{"compound": "Fe2NiP", "space_group": "I-4", "method": "r²SCAN", "G [GPa]": 72.5, "E-modulus [GPa]": 192, "negative ratio of transverse to axial strain": 0.32, "volumetric mass density [g/cm3]": 7.52, "bulk modulus [GPa]": 180, "Ranganathan–Ostoja-Starzewski anisotropy index": 0.32}
{"compound": "SrNi₂Sn₂", "space_group": "P4/nmm", "method": "r²SCAN", "closest Ni–Sn contact distance [Å]": 2.56, "closest Sr–Ni contact distance [Å]": 3.36}